DFT results

* YSc2GaO (space group P4/mmm): r2SCAN O quadrupolar coupling magnitude 0.380 MHz, highest-frequency O NQR line 0.114 MHz
* TiFe3C (space group Pm-3m): r2SCAN Vzz(Ti) 0.68 ×10²¹ V/m², Ti quadrupolar asymmetry parameter ηQ 0.00, Ti quadrupolar coupling magnitude 4.05 MHz, highest-frequency Ti NQR line 0.868 MHz, Vzz(Fe) -5.64 ×10²¹ V/m², Fe quadrupolar asymmetry parameter ηQ 0.34